Simulation summary

With r²SCAN+rVV10, we obtain for orthorhombic C3H5N3O2 [Pna21] an energy above the ground-state hull of 161 meV atom⁻¹, a cohesion energy of 4.64 eV/atom and a density of 1.66 g/cm^3.
With r²SCAN+rVV10, we obtain for orthorhombic LiH2Cl [Amm2] a mean atomic volume of 17 Å³/atom.
Calculations on orthorhombic SnCs2Sb2 [Ibam] with r²SCAN+rVV10 yield a ΔE(VB1–VB2) of 0.20 eV.
Calculations on monoclinic CoPbTlCl5 [C2/c] with r²SCAN+U+rVV10 yield a mean atomic spin moment of cobalt including its induced spin density of 3 Bohr magnetons.
Calculations on triclinic MgH2P2O6·4H2O [P-1] with r²SCAN + spin-orbit coupling yield a r2SCAN band gap with spin-orbit coupling of 6.08 eV.
Calculations on monoclinic NbCr3Na2Se8 [P2/m] with HSE yield a calculated smallest direct gap of 0.65 eV.
With r²SCAN, we obtain for monoclinic Co3Zr4Ge [Pm] a net magnetization of 0.1 Bohr magnetons per atom.
Calculations on C18H32O22Y2 [P-1] with r²SCAN+rVV10 shifted to the HSE06 gap yield a refractive index in the long-wavelength limit of 1.72, an optical dielectric constant of 2.97, a real refractive index (589 nm) of 1.81, a Δn(λ → ∞) of 0.324, a refractive-index anisotropy at 589 nm of 0.431 and a constringence of 10.
With r²SCAN, we obtain for orthorhombic Zn2AgMgSr [Imm2] an optical absorption per unit volume of a small spherical particle in water between 400 and 700 nm of 27 μm²/μm³ and an optical absorption per unit volume of a small spherical particle in water between 700 and 1350 nm of 2.9 μm²/μm³.
Calculations on orthorhombic HfSiTe4 [Cmc21] with r²SCAN+rVV10 yield an elastic stiffness constant C11 of 96.8 GPa, an elastic stiffness constant C12 of 14.3 GPa, an elastic stiffness constant C13 of 15.0 GPa, an elastic stiffness constant C22 of 32.1 GPa, an elastic stiffness constant C23 of 16.0 GPa and an elastic stiffness constant C33 of 84.3 GPa.
With HSE, we obtain for ZnSnP4O12 [C2/c] a calculated VBM–CBM gap of 4.9 eV.
With r²SCAN+rVV10, we obtain for C2H6N2O [P212121] a calculated smallest direct gap of 4.98 eV.